[harmonic transition-state theory on rev-vdW-DF2] CHCHCCHCHCO* → CHCHCCHCH* + CO* on Rh(100) (remark: this method missed its lab check on barriers): log10 of the rate constant of the forward reaction in s⁻¹ at 200 °C = 8.2, log10 of the rate constant of the forward reaction in s⁻¹ at 300 °C = 9.2, log10 of the rate constant of the forward reaction in s⁻¹ at 400 °C = 10.0, log10 of the site-normalized backward rate constant in s⁻¹ at unit coverages, 300 °C = 2.6
[harmonic transition-state theory on r2SCAN+rVV10//rev-vdW-DF2] chd* → cyclo[CH2CHCHCHCHCH]* + H* on Ir(111) with 5.8 CO nm⁻² preadsorbed, 1.03 nm² cell, chd: 1,3-cyclohexadiene (remark: the same calculation in rev-vdW-DF2 missed its lab check on clean surfaces' barriers; the layer rearranges into a higher form than its reference, and a lower one may exist; may be too fast, as any rise to the separated fragments isn't counted): log10 of the rate constant of the forward reaction in s⁻¹ at 200 °C = 7.9, log10 of the rate constant of the forward reaction in s⁻¹ at 300 °C = 8.8, log10 of the rate constant of the forward reaction in s⁻¹ at 400 °C = 9.4
[harmonic transition-state theory on rev-vdW-DF2] conversion of adsorbed CH3CH(CH3)OH to adsorbed CH3CH(CH2)OH plus adsorbed hydrogen on Ru(0001) covered beforehand by 2.9 TMM per nm², 1.02 nm² cell, tmm: trimethylenemethane (remark: this method missed its lab check on clean surfaces' barriers; may be too fast, as any rise to the separated fragments isn't counted): log10 of the rate constant of the forward reaction in s⁻¹ at 200 °C = -1.5, log10 of the rate constant of the forward reaction in s⁻¹ at 300 °C = 0.6, log10 of the rate constant of the forward reaction in s⁻¹ at 400 °C = 2.0, log10 of the reactive sticking coefficient at 300 °C, neglecting site blocking by the layer = -12.4
[harmonic transition-state theory on optB88-vdW//rev-vdW-DF2] surface reaction MoI4_ads → MoI3_ads + I_ads on Mo(110) with 7.1 × 10¹⁴ cm⁻² of preadsorbed CH3, lateral cell area: 1.12 nm² (remark: the same calculation in rev-vdW-DF2 missed its lab check on clean surfaces' barriers; the layer rearranges into a higher form than its reference, and a lower one may exist; an adsorbed state may be short-lived; may be too fast, as any rise to the separated fragments isn't counted): log10 of the rate constant of the forward reaction in s⁻¹ at 200 °C = 6.6, log10 of the rate constant of the forward reaction in s⁻¹ at 300 °C = 7.7, log10 of the rate constant of the forward reaction in s⁻¹ at 400 °C = 8.4
[harmonic transition-state theory on r2SCAN+rVV10//rev-vdW-DF2] the reaction Cu(P(CH3)3)(acac)* → Cu(CH3C(O)CHC(CH2)O)(P(CH3)3)* + H* on Al/Cu-terminated θ-CuAl2(101), acac: acetylacetonate (remark: the same calculation in rev-vdW-DF2 missed its lab check on barriers; only an estimate, as no saddle converged): log10 of the rate constant of the forward reaction in s⁻¹ at 200 °C = 6.4, log10 of the rate constant of the forward reaction in s⁻¹ at 300 °C = 7.4, log10 of the rate constant of the forward reaction in s⁻¹ at 400 °C = 8.2, log10 of the site-normalized backward rate constant in s⁻¹ at unit coverages, 300 °C = 5.4, reactive sticking coefficient at 300 °C (log10) = 0.0
[harmonic transition-state theory on RPBE//rev-vdW-DF2] reaction Ru(Me-amd)2(CO)2* + H* → Ru(Me-amd)(CO)2* + HMe-amd* on Al/Ru-terminated RuAl(110), HMe-amd: N,N'-dimethylacetamidine, Me-amd: N,N'-dimethylacetamidinate (remark: only an estimate, as no saddle converged): log10 of the forward rate constant in s⁻¹ at 200 °C, per site at unit coverages = 5.8, log10 of the forward rate constant in s⁻¹ at 300 °C, per site at unit coverages = 7.4, log10 of the forward rate constant in s⁻¹ at 400 °C, per site at unit coverages = 8.5, log10 of the site-normalized backward rate constant in s⁻¹ at unit coverages, 300 °C = 0.4